DFT results

According to r²SCAN+rVV10, one H2 molecule in non-crystalline Y$_{2}$O$_{3}$ (at one cell's bottleneck, in a ring of 3 Y and 3 O atoms, centred 1.81 Å from the nearest atom of the undisturbed glass, closest contact H to Y 2.10 Å) (remark: a learned potential made the glass; for the intact gas, which may also react with the glass) has a length of the diffusive jump over the energy barrier of 4.0 Å, a largest net host-atom displacement for the hop across the barrier of 0.2 Å, a migration energy E$_{m}$ for that individual jump from its shallower side, computed with coarser settings of 1.13 eV and an activation energy for that single hop out of the deeper well (coarser computational settings) of 1.24 eV.
According to r²SCAN+rVV10, one N2 molecule in non-crystalline MgSiO$_{3}$ (at one cell's bottleneck, in a ring of 2 Mg, 4 Si and 6 O atoms, centred 1.88 Å from the nearest atom of the undisturbed glass, closest contact N to O 2.25 Å) (remark: a learned potential made the glass; a lower path may be missing) has a length of the diffusive jump over the energy barrier of 2.7 Å, a largest net host-atom displacement for the hop across the barrier of 0.6 Å, a migration energy E$_{m}$ for that individual jump from its shallower side, computed with coarser settings of 0.19 eV and an activation energy for that single hop out of the deeper well (coarser computational settings) of 1.65 eV.
According to r²SCAN+rVV10, one Ne atom in non-crystalline GeS$_{2}$ (at one cell's bottleneck, in a ring of 9 Ge and 8 S atoms, centred 2.4 Å from the nearest atom of the undisturbed glass, closest contact Ne to S 2.84 Å) (remark: a learned potential made the glass; the top is approximate, as no saddle converged) has a length of the diffusive jump over the energy barrier of 4.4 Å, a largest net host-atom displacement for the hop across the barrier of 0.3 Å, a migration energy E$_{m}$ for that individual jump from its shallower side, computed with coarser settings of 0.11 eV and an activation energy for that single hop out of the deeper well (coarser computational settings) of 0.34 eV.
At the r²SCAN+rVV10 level, one H2 molecule in non-crystalline LaAlO$_{3}$ (at one cell's bottleneck, in a ring of 2 Al, 4 La and 6 O atoms, centred 1.61 Å from the nearest atom of the undisturbed glass, closest contact H to O 1.61 Å) (remark: a learned potential made the glass; bonds of the glass change; for the intact gas, which may also react with the glass) shows a length of the diffusive jump over the energy barrier of 1.3 Å, a largest net host-atom displacement for the hop across the barrier of 1.1 Å, a migration energy E$_{m}$ for that individual jump from its shallower side, computed with coarser settings of 0.04 eV and an activation energy for that single hop out of the deeper well (coarser computational settings) of 0.40 eV.
According to r²SCAN+rVV10, one He atom in non-crystalline In$_{2}$O$_{3}$ (at one cell's bottleneck, in a ring of 4 In and 4 O atoms, centred 1.68 Å from the nearest atom of the undisturbed glass, closest contact He to O 2.03 Å) (remark: a learned potential made the glass; a lower path may be missing) has a length of the diffusive jump over the energy barrier of 3.8 Å, a largest net host-atom displacement for the hop across the barrier of 0.4 Å, a migration energy E$_{m}$ for that individual jump from its shallower side, computed with coarser settings of 0.79 eV and an activation energy for that single hop out of the deeper well (coarser computational settings) of 1.34 eV.
At the r²SCAN+rVV10 level, one He atom in non-crystalline MgAl$_{2}$O$_{4}$ (at one cell's bottleneck, in a ring of 3 Al, 1 Mg and 4 O atoms, centred 1.68 Å from the nearest atom of the undisturbed glass, closest contact He to Al 1.93 Å) (remark: a learned potential made the glass) shows a length of the diffusive jump over the energy barrier of 4.0 Å, a largest net host-atom displacement for the hop across the barrier of 0.1 Å, a migration energy E$_{m}$ for that individual jump from its shallower side, computed with coarser settings of 0.64 eV and an activation energy for that single hop out of the deeper well (coarser computational settings) of 1.29 eV.
According to r²SCAN+rVV10, one H2 molecule in non-crystalline Zr$_{2}$Al$_{2}$O$_{7}$ (at one cell's bottleneck, in a ring of 2 Al, 3 Zr and 5 O atoms, centred 1.23 Å from the nearest atom of the undisturbed glass, closest contact H to O 1.71 Å) (remark: a learned potential made the glass; bonds of the glass change; for the intact gas, which may also react with the glass; one of the path's saddles is unconfirmed, so the barrier may be too low; a lower path may be missing) has a length of the diffusive jump over the energy barrier of 3.9 Å, a largest net host-atom displacement for the hop across the barrier of 0.3 Å, a migration energy E$_{m}$ for that individual jump from its shallower side, computed with coarser settings of 0.65 eV and an activation energy for that single hop out of the deeper well (coarser computational settings) of 1.05 eV.
At the r²SCAN+rVV10 level, one Cl2 molecule in BPSG oxide with atomic ratios B/Si = 3/14 and P/Si = 2/14 (simulation cell Si$_{28}$B$_{6}$P$_{4}$O$_{75}$) (at one cell's bottleneck, in a ring of 8 Si, 1 B, 2 P and 11 O atoms, centred 1.82 Å from the nearest atom of the undisturbed glass, closest contact Cl to O 2.68 Å) (remark: the glass is a bond-switching model) shows a length of the diffusive jump over the energy barrier of 3.9 Å, a largest net host-atom displacement for the hop across the barrier of 0.8 Å, a migration energy E$_{m}$ for that individual jump from its shallower side, computed with coarser settings of 0.69 eV and an activation energy for that single hop out of the deeper well (coarser computational settings) of 0.74 eV.
At the r²SCAN+rVV10 level, one NH3 molecule in amorphous SiO$_{2}$ containing one OH for every six silicon atoms (simulated as Si$_{36}$O$_{75}$H$_{6}$) (at one cell's bottleneck, in a ring of 11 Si and 11 O atoms, centred 2.21 Å from the nearest atom of the undisturbed glass, closest contact H to O 2.02 Å) (remark: the glass is a bond-switching model; a lower path may be missing) shows a length of the diffusive jump over the energy barrier of 1.7 Å, a largest net host-atom displacement for the hop across the barrier of 1.4 Å, a migration energy E$_{m}$ for that individual jump from its shallower side, computed with coarser settings of 0.01 eV and an activation energy for that single hop out of the deeper well (coarser computational settings) of 0.69 eV.
At the r²SCAN+rVV10 level, one Ne atom in non-crystalline GeSe$_{2}$ (at one cell's bottleneck, in a ring of 11 Ge and 11 Se atoms, centred 2.49 Å from the nearest atom of the undisturbed glass, closest contact Ne to Se 2.75 Å) (remark: a learned potential made the glass; the top is approximate, as no saddle converged) shows a length of the diffusive jump over the energy barrier of 8.0 Å, a largest net host-atom displacement for the hop across the barrier of 0.2 Å, a migration energy E$_{m}$ for that individual jump from its shallower side, computed with coarser settings of 0.37 eV and an activation energy for that single hop out of the deeper well (coarser computational settings) of 0.39 eV.
At the r²SCAN+rVV10 level, one H2O molecule in amorphous TiSi2O6 (at one cell's bottleneck, in a ring of 5 Ti, 7 Si and 12 O atoms, centred 1.82 Å from the nearest atom of the undisturbed glass, closest contact H to O 2.02 Å) (remark: a learned potential made the glass; one of the path's saddles is unconfirmed, so the barrier may be too low; a lower path may be missing) shows a length of the diffusive jump over the energy barrier of 2.9 Å, a largest net host-atom displacement for the hop across the barrier of 0.8 Å, a migration energy E$_{m}$ for that individual jump from its shallower side, computed with coarser settings of 0.33 eV and an activation energy for that single hop out of the deeper well (coarser computational settings) of 0.82 eV.